DFT results

α-cristobalite SiO<sub>2</sub>(101) with 4.9 Q³ silanols/nm², C atom (bonded to H and 3 C; one of 3 alike) of intact adsorbed Al(iBu)3, surface coverage 0.61 nm⁻² | r2SCAN+rVV10 | d(C–H) 1.10 Å | smallest bonded C–C distance 1.53 Å | maximum C–C bond length 1.54 Å | z − z(top heavy atom of the adsorbate-free surface) 3.0 Å